Calculated properties

- LN-type ZnSnO3: DFT (r2SCAN) lowest optical phonon at the zone centre (negative if imaginary) 109.8 cm⁻¹, mean lattice thermal conductivity at 300 K 8.262 W/(m K), lattice thermal conductivity across the c axis at 300 K 7.924 W/(m K), lattice thermal conductivity along the c axis at 300 K 8.937 W/(m K), mean lattice thermal conductivity at 300 K with a single isotope of each element 8.372 W/(m K)
- Ta5Fe (space group P4/mmm): EAM (force field) lowest optical phonon at the zone centre (negative if imaginary) 66.28 cm⁻¹
- Pb3ZrTi2O9 (space group P4mm): MACE-MPA-0 (machine-learned potential) lowest optical phonon at the zone centre (negative if imaginary) 16.18 cm⁻¹
- antifluorite Mg2C: PBEsol+SOC lowest optical phonon at the zone centre (negative if imaginary) 374.1 cm⁻¹
- Ca2InO3F (space group P4/nmm, no. 129): HISS lowest optical phonon at the zone centre (negative if imaginary) -156.1 cm⁻¹
- Rb2PdF3Cl (space group Amm2, no. 38): DFT-PBEsol lowest optical phonon at the zone centre (negative if imaginary) 66.78 cm⁻¹, mean electronic relative permittivity 2.549, long-wavelength refractive index (mean over directions) 1.597
- Ga5PAs3Sb (space group R3m): DFT-PBEsol lowest optical phonon at the zone centre (negative if imaginary) 37.84 cm⁻¹
- BaMgAg2 (space group R-3m, no. 166): PET-OMat-S (machine-learned potential) lowest optical phonon at the zone centre (negative if imaginary) 61.40 cm⁻¹
- CdSbP (space group C2, no. 5): DFT (r2SCAN) lowest optical phonon at the zone centre (negative if imaginary) 49.19 cm⁻¹, mean lattice thermal conductivity at 300 K 2.637 W/(m K), mean lattice thermal conductivity at 300 K with a single isotope of each element 2.655 W/(m K)
- AsSbOS2 (space group P4/nmm, no. 129): rVV10 lowest optical phonon at the zone centre (negative if imaginary) -205.2 cm⁻¹
- FePb2 (space group I4/mcm, no. 140): hybrid DFT (HSE06) (remark: doubtful: the result may have an error that comes from the set-up or the analysis) lowest optical phonon at the zone centre (negative if imaginary) -417.7 cm⁻¹
- 3R-NbSe2 (space group R3m), +1% biaxial strain in the (0001) plane: optB88-vdW lowest optical phonon at the zone centre (negative if imaginary) 122.0 cm⁻¹
- Li2InGaSe4 (space group I-4, no. 82), +3% uniaxial strain parallel to [001]: r²SCAN+D3(BJ) lowest optical phonon at the zone centre (negative if imaginary) 67.59 cm⁻¹, mean electronic relative permittivity 5.409, long-wavelength refractive index (mean over directions) 2.326, birefringence (extraordinary less ordinary index) 0.098
- CsOsF6 (space group R-3, no. 148), uniaxial [1-100] strain of +3%, laterally clamped: PET-OMat-S (machine-learned potential) lowest optical phonon at the zone centre (negative if imaginary) 24.40 cm⁻¹
- HfSe3 (space group P21/m), +0.75% uniaxial strain along [010]: rVV10 lowest optical phonon at the zone centre (negative if imaginary) 42.36 cm⁻¹
- MgCd2HgTe4 (space group Amm2): DFT-PBEsol lowest optical phonon at the zone centre (negative if imaginary) 22.35 cm⁻¹, mean lattice thermal conductivity at 300 K 2.065 W/(m K), mean lattice thermal conductivity at 300 K with a single isotope of each element 2.081 W/(m K)
- Nb2CuCS2 (space group P3m1, no. 156), (11-20)-plane biaxial strain: -1%: DFT (r2SCAN) lowest optical phonon at the zone centre (negative if imaginary) 96.25 cm⁻¹
- Ca2Rh2Hg (space group Immm), on the lattice of Ca2Rh2Zn: DFT-PBEsol lowest optical phonon at the zone centre (negative if imaginary) 64.92 cm⁻¹
- ordered GaTe0.5Se0.5 (space group P-6m2, no. 187), -1.2% uniaxial strain parallel to [11-20]: vdW-DF2 lowest optical phonon at the zone centre (negative if imaginary) 11.07 cm⁻¹
- InNbF6 (space group Fm-3m, no. 225): hybrid DFT (HSE06) lowest optical phonon at the zone centre (negative if imaginary) 16.67 cm⁻¹
- AgSbF6 (space group R-3, no. 148): BLYP lowest optical phonon at the zone centre (negative if imaginary) 72.62 cm⁻¹
- MoRh6Al (space group P4/mmm, no. 123): DFT-PBEsol lowest optical phonon at the zone centre (negative if imaginary) 117.7 cm⁻¹, resistivity from phonons at 300 K (in the basal plane) 12.73 μΩ cm, resistivity from phonons at 300 K (along c) 14.26 μΩ cm, electron-phonon coupling constant λ 0.321, electrons' mean free path at 300 K 7.483 nm
- LiTaN2 (space group I-42d), on the lattice of LiVN2: hybrid DFT (HSE06) lowest optical phonon at the zone centre (negative if imaginary) 195.3 cm⁻¹
- Cu2GaBTe4 (space group I-4, no. 82): DFT (r2SCAN) lowest optical phonon at the zone centre (negative if imaginary) 63.18 cm⁻¹
- SnZrSiGeO7 (space group P1): MACE-MPA-0 (machine-learned potential) lowest optical phonon at the zone centre (negative if imaginary) 62.73 cm⁻¹
- Cu2ZnBr4 (space group P-42m, no. 111), pressure: 3 GPa: hybrid DFT (HSE06) lowest optical phonon at the zone centre (negative if imaginary) 44.79 cm⁻¹
- CsLuSe2 (space group P-3m1, no. 164): DFT (r2SCAN) lowest optical phonon at the zone centre (negative if imaginary) 50.67 cm⁻¹, mean lattice thermal conductivity at 300 K 2.462 W/(m K), lattice thermal conductivity across the c axis at 300 K 2.889 W/(m K), lattice thermal conductivity along the c axis at 300 K 1.608 W/(m K), mean lattice thermal conductivity at 300 K with a single isotope of each element 2.483 W/(m K)
- Ga4NP2As (space group Cm, no. 8), (001)-plane biaxial strain: -1.2%: SevenNet-0 (machine-learned potential) lowest optical phonon at the zone centre (negative if imaginary) 69.67 cm⁻¹
- Nb2Os3Sn2 (space group R3m, no. 160): MACE-MPA-0 (machine-learned potential) lowest optical phonon at the zone centre (negative if imaginary) 81.16 cm⁻¹
- LaPdGaSn (space group R3m, no. 160): DFT-PBEsol lowest optical phonon at the zone centre (negative if imaginary) 92.74 cm⁻¹, resistivity from phonons at 300 K (in the basal plane) 28.47 μΩ cm, resistivity from phonons at 300 K (along c) 44.08 μΩ cm, electron-phonon coupling constant λ 0.438, electrons' mean free path at 300 K 5.536 nm
- Sr2Ag2PAs (space group P-6m2, no. 187): DFT-PBEsol lowest optical phonon at the zone centre (negative if imaginary) 62.17 cm⁻¹
- CsKAg2O4 (space group C2), -1% biaxial strain in the (001) plane: r²SCAN+D3(BJ) lowest optical phonon at the zone centre (negative if imaginary) 56.56 cm⁻¹, mean electronic relative permittivity 3.798, long-wavelength refractive index (mean over directions) 1.949